crystal; system; functional; remark; potential energy referenced to the undisturbed surface and a distant projectile [eV]
adsorbate-free W(100); one impact of a neutral 8 eV He atom, incident along the normal, on a line that passes 1.46 Å from W at the top and 1.59 Å from W at the top, slab at 0 K, at the moment of the greatest force on the projectile; r2SCAN+rVV10 on r2SCAN geometries; "not checked against measurements; one trajectory, not a mean"; 6.28